Simulation summary

[MACE-MPA-0 (machine-learned potential)] ordered Ta0.5Nb0.5C (space group P-6m2), C-site S (S(C)) (next to 3 Nb and 2 Ta), on 1 of 16 sublattice sites: substitution energy = 0.07 eV
[PBE] LiI(1 1 0) (space group Fm-3m), thickness t = 8.5 Å: electron affinity = 2.21 eV; vs experimental value: LiI (Fm-3m): electron affinity = 1.4 eV